Computed values

Formula	System	Theory	Remark	Result
bare hexagonal La2O3(0001)	Si atom (bonded to 3 C and Cl) of intact adsorbed SiMe3Cl, coverage 0.83 per nm²	r²SCAN ΔSCF on r²SCAN+rVV10 geometries	not checked against measurements; at best metastable, as a reacted form is lower	initial-state part of the Si 2p3/2 shift relative to Si bonded to 3 C and Cl in gaseous SiMe3Cl 0.54 eV
pristine NiSi(010) in the Pnma setting with b as the smallest lattice parameter	Si atom (bonded to O and 3 C) of intact adsorbed SiMe3(OH), coverage 0.89 per nm²	r²SCAN ΔSCF on r²SCAN+rVV10 geometries	not checked against measurements; the thin slab distorts; the surface is metastable, as it has a lower form	initial-state part of the Si 2p3/2 shift (relative to Si bonded to O and 3 C in gaseous SiMe3(OH), after adding the adsorbate-free surface's work function) 2.00 eV
pristine Cu2O (111) facet	Si atom (in C3H7Cl2Si; bonded to C and 2 Cl, and to O of the surface) of reacted Si(nPr)Cl3 (split into C3H7Cl2Si (on Cu and O) and Cl (on Cu)), coverage 0.81 per nm²	r²SCAN ΔSCF on r²SCAN+rVV10 geometries	not checked against measurements; another termination may be more stable; the surface is metastable, as it has a lower form; includes a rearrangement of the slab; other products may be lower	initial-state part of the Si 2p3/2 shift (relative to Si bonded to C and 3 Cl in gaseous Si(nPr)Cl3) 0.58 eV